Calculated properties

We ran MACE-MPA-0 (machine-learned potential) on ordered Ga0.5Al0.5BN2 (P3m1, #156) and found that its second-order elastic constant C44 is 91.43 GPa, its Voigt-Reuss-Hill Poisson ratio ν_VRH is 0.277 and its Vickers hardness (empirical model) is 19.50 GPa.
When a neutral Rh vacancy in RhPO5 (C2/c) (28-atom cell) is calculated with DFT-PBEsol, the electronic DOS in a window of about ±0.4 eV centered on the Fermi energy is 0.500 states/eV per atom, the degree of spin polarisation around EF is -25.36 %, the total magnetization of the cell is 2.654 μ_B and the largest single-site spin moment (m_max) is 0.308 μ_B.
When the (110) surface of Ru2GeSi (Fm-3m) (8.4 Å film) is calculated with WC (remark: doubtful: it includes the strain energy of another functional's geometry), the surface energy γ is 1.65 J m⁻².
When Au8Rh (I4/mmm, #139) is calculated with PET-OMat-S (machine-learned potential), the bulk modulus K is 145 GPa.
We ran HSE12 on Al3Ru4Ti (I4/mmm, #139) and found that its electronic DOS in a window of about ±0.4 eV centered on the Fermi energy is 0.489 states/eV per atom.
When Pd(Ag) in AgY4La (P4/mmm, #123) (1 of 4 replaced) is calculated with DFT (r2SCAN), the electronic DOS in a window of about ±0.4 eV centered on the Fermi energy is 1.369 states/eV per atom.
When Mn(Mg) in AlZr6Mg (P4/mmm, #123) (1 of 4 replaced) is calculated with PET-OMat-S (machine-learned potential), the energy of substitution is 0.84 eV.
When the (010) surface of SrLa5Au6 (Cmmm) (7.9 Å film) is calculated with DFT (r2SCAN), the E_vac − EF is 2.84 eV.
We ran DFT (r2SCAN) on a neutral Cu vacancy (next to 5 Al, 6 Cu and 1 Ga) in Cu7GaAl4 (P-1) (24-atom cell) and found that its average outward displacement of the defect's nearest neighbors is -0.026 angstrom and its largest atomic shift in the host crystal is 0.115 angstrom.
We ran DFT (r2SCAN) on Mg2NH (Fd-3m) (remark: doubtful) and found that its hole conductivity effective mass (directional harmonic mean) is 1.163 m0.
We ran PET-MAD-S 1.6 (machine-learned potential) on Nb5S4 (I4/m) and found that its second-order elastic constant C44 is 80.77 GPa, its Voigt-Reuss-Hill Poisson ratio ν_VRH is 0.289, its aggregate compressional wave velocity VP is 5.823 km s⁻¹, its transverse elastic wave velocity in the polycrystal is 3.171 km s⁻¹ and its Debye temperature from elastic constants is 406.8 K.
We ran DFT (r2SCAN) on a (001) film of PtY2Si (thickness: approx. 7 Å, indexing: ordered cell) (remark: doubtful) and found that its electronic DOS in a window of about ±0.2 eV centered on the Fermi energy is 0.342 states/eV per atom.
We ran r2SCAN+rVV10 on a neutral Ge vacancy (4-fold site) in Nb4Pt5Ge5 (P1) (28-atom cell, from the pure elements) and found that its formation energy is 4.37 eV.
When AlGa2Ni4Y (R-3m, #166) is calculated with DFT-PBEsol, the lattice parameter a is 4.017 angstrom, the c is 24.01 angstrom, the crystal density is 7.277 g/cm³, the mean NN distance is 2.428 angstrom and the shortest interatomic distance is 2.299 angstrom.
We ran hybrid DFT (HSE06) on AgPt9Ta2 (P4/mmm, #123) and found that its electronic DOS in a window of about ±0.4 eV centered on the Fermi energy is 0.317 states/eV per atom.
When Cr(V) in Mo2VS4 (P-1, #2) (1 of 4 replaced) is calculated with DFT-PBEsol, the lattice parameter a is 3.145 angstrom, the lattice parameter b is 5.949 angstrom, the c is 6.480 angstrom, the average nearest-neighbor distance at the 6-coordinate dopant site is 2.380 angstrom and the atomic volume change ΔΩ/Ω0 is -0.005 %.
When P(Te) (4-fold site) in Rh3Te8 (R-3, #148) (1 of 24 replaced) is calculated with hybrid DFT (HSE06), the electronic DOS in a window of about ±0.4 eV centered on the Fermi energy is 0.226 states/eV per atom.
We ran DFT-PBEsol on Pd3NiSb8 (R-3) and found that its bulk modulus K is 103 GPa.
When Sc(i)× in NiScSi3 (Cmmm, #65) (vs. pure elements, 50 atoms/cell) is calculated with hybrid DFT (HSE06) (remark: doubtful: it includes the strain energy of another functional's geometry), the formation energy is 1.24 eV.
We ran HSEsol+SOC on PbAl11Ru2 (P1, #1) (distant dopant pair) (remark: doubtful: the average over energy may be far from the value at the Fermi level itself, and can even change the other way) and found that its electronic DOS in a window of about ±0.4 eV centered on the Fermi energy is 0.239 states/eV per atom.
When Se substituting for I (site 1 of 2) in CsCrI3 (Pbcn) (1 in 24) is calculated with DFT (r2SCAN) (remark: doubtful: it includes the strain energy of another functional's geometry), the energy of substitution is 0.42 eV.
When Ag(Ga)× in GaAgSe2O8 (C2/m, #12) (48-atom simulation cell) is calculated with DFT (LDA) (remark: doubtful: the moment doesn't fit the electron count, so bands are partly filled on this k-mesh), the total magnetization of the cell is 1.831 μ_B and the largest single-site spin moment (m_max) is 0.505 μ_B.
We ran DFT-PBEsol on AuMnSe4 (P2/m, #10) and found that its E_f is -0.24 eV/atom.
When a (001) film of PtCa2As2 (approximately 10 Å thick, indexed in the ordered unit cell, with Sb on the outermost As sites) is calculated with SG4, the calculated band gap is 0.00 eV.